First-principles data

SrNiSO6 [P312, No. 149], (0001) in-plane biaxial strain of +1%
functional: PBEsol
average electron effective mass: 2.55 m₀

GaAl4P2As3 [R3m, No. 160], +5.4% [11-20]/[0001] shear strain
functional: PBEsol
average electron effective mass: 0.34 m₀

Li4HF3 [Pm-3m, No. 221], -1.5% [111] uniaxial strain
functional: PBEsol
remark: doubtful: two programs disagree under PBEsol
average electron effective mass: 1.26 m₀

Mg2CuAlSe4 [I-4, No. 82], under an applied pressure of 6 GPa
functional: r²SCAN
average electron effective mass: 0.21 m₀

KYS2 [R-3m, No. 166], lattice parameters set to KLaS2 values
functional: HSE06
average electron effective mass: 0.67 m₀

sodium monouranate (Na2UO4) [Pbam, No. 55], +1.5% [010]/[100] shear strain
functional: PBEsol
remark: doubtful
average electron effective mass: 8.68 m₀

lithium hexafluoroplumbate(IV) (Li2PbF6) [P-31m, No. 162]
functional: LDA+U
average electron effective mass: 0.81 m₀

TeSeO4 [Ima2]
functional: r²SCAN
average electron effective mass: 0.51 m₀

ordered Si0.5Ge0.5O2 [P2_1/c, No. 14], lattice parameters set to TiGeO4 values
functional: PBEsol
average electron effective mass: 0.22 m₀

C28H30O2S2 [P-1, No. 2], under an applied pressure of 3 GPa
functional: r2SCAN+D4
remark: doubtful: the cell isn't fully relaxed
average electron effective mass: 1.13 m₀

Lu6TeO12 [R-3]
functional: PBEsol
average electron effective mass: 0.63 m₀

LaH2Br [R-3m, No. 166]
functional: r2SCAN+rVV10
average electron effective mass: 2.40 m₀

Ba2GaNbO6 [P4/mmm, No. 123], -0.8% [100] uniaxial strain
functional: HSE06
remark: doubtful
average electron effective mass: 0.44 m₀

C24H15F6O8BiS8 [P-1, No. 2]
functional: r2SCAN+rVV10
average electron effective mass: 2.37 m₀

HfSn2SSe5 [P3m1, No. 156], ε = +1.5% along [1-100], all other strain components zero
functional: vdW-DF
remark: doubtful: the differences between the cells may be largely numerical noise or rounding
average electron effective mass: 0.44 m₀

BeCd3TeSe3 [R3m, No. 160]
functional: LDA
average electron effective mass: 0.10 m₀

Na2TlInBr4 [Imma, No. 74]
functional: r²SCAN
average electron effective mass: 0.50 m₀

Pb5S2SeTe2 [I4mm, No. 107], under an applied pressure of 0.5 GPa
functional: r²SCAN
average electron effective mass: 0.85 m₀

Ba3As2P [P-62m, No. 189]
functional: PBEsol
remark: doubtful: the gap is so narrow that the bands may be inverted
average electron effective mass: 0.25 m₀

tungstia (WO3) [Pbcn, No. 60], under an applied pressure of 4 GPa
functional: PBEsol
remark: doubtful: the result may have an error that comes from the set-up or the analysis
average electron effective mass: 0.36 m₀
expt.: WO3 (P21/c) at ambient pressure: electron mass = 0.9 m_e (298 K, approximate value)

carbon diselenide (CSe2) [P4_2/mnm, No. 136]
functional: rev-vdW-DF2
remark: doubtful
average electron effective mass: 1.06 m₀

titanium(II) chloride (TiCl2) [Fmm2, No. 42]
functional: OFR2
remark: doubtful
average electron effective mass: 1.16 m₀

ordered InSe0.5S0.5, nanosheet
functional: LDA+SOC
average electron effective mass: 0.19 m₀

TlI-type stannous sulfide, (010) in-plane biaxial strain of +1%
functional: PBEsol
remark: doubtful: the gap is so narrow that the bands may be inverted
average electron effective mass: 0.18 m₀
expt.: unstrained SnS (Pnma): electron mass = 0.45 m_e (density-of-states, approximate)